Calculated properties

| compound | space group | system | functional | remark | result |
|---|---|---|---|---|---|
| Nb3CoNi2Si3 | P3m1 | on the lattice of Hf3CoNi2Si3 | PBEsol | doubtful: the average over energy may be far from the value at the Fermi level itself, and can even change the other way | density of states N(E) averaged over approximately E_F ± 0.2 eV 0.585 states/eV per atom |
| BaSrRhGe | R3m | biaxially strained by -2% in the (0001) plane | PBEsol | - | density of states N(E) averaged over approximately E_F ± 0.2 eV 1.073 states/eV per atom; E_strain 7.906 meV per atom; average in-plane stress (tensile positive) -1.865 GPa |
| Hf3CrN4 | R-3m | - | PBEsol | - | density of states N(E) averaged over approximately E_F ± 0.2 eV 0.267 states/eV per atom; spin polarisation in the vicinity of the Fermi level -25.71 %; maximum atom-resolved spin moment 1.919 μB |
| Pd2AuNiSn4 | P-3m1 | - | LAK | - | density of states N(E) averaged over approximately E_F ± 0.2 eV 0.402 states/eV per atom |
| ZrTiVN3 | P3m1 | +2.4% biaxial strain parallel to (0001), zero out-of-plane strain | PBEsol | - | density of states N(E) averaged over approximately E_F ± 0.2 eV 0.553 states/eV per atom; E_strain 21.52 meV per atom; average in-plane stress (tensile positive) 14.04 GPa |
| B19 MoRh | Pmma | biaxially strained by +1% in the (100) plane | r2SCAN | - | density of states N(E) averaged over approximately E_F ± 0.2 eV 0.807 states/eV per atom; mean carrier speed at the Fermi energy 4.991 10⁵ m/s; E_strain 4.625 meV per atom; average in-plane stress (tensile positive) 5.210 GPa |
| TaRuN | P4/nmm | - | LDA | - | density of states N(E) averaged over approximately E_F ± 0.2 eV 0.730 states/eV per atom |
| Ge2Zn2STe3 | P4/mmm | - | SCAN | - | density of states N(E) averaged over approximately E_F ± 0.2 eV 0.214 states/eV per atom |